Calculated properties

formula; space group; functional; electron band mass [m₀]
SrHClF2; P2_1/m, monoclinic; r2SCAN meta-GGA; 0.49
EuCuSeF; P4/nmm, tetragonal; r2SCAN meta-GGA; 0.27
RbLiCe2S4; Cmcm; r2SCAN+rVV10; 1.00
RbCaTiCl6; C2/c, monoclinic; r2SCAN+U+rVV10; 30.00
Ba2ThUS6; P2_1/c, monoclinic; r2SCAN+rVV10; 3.40
Tl6Si2O7; P-3, trigonal; r2SCAN meta-GGA; 0.44
RbAgNpTe3; Cmcm, orthorhombic; r2SCAN+rVV10; 5.40
YGe2NbO8; I-4m2, tetragonal; r2SCAN meta-GGA; 3.00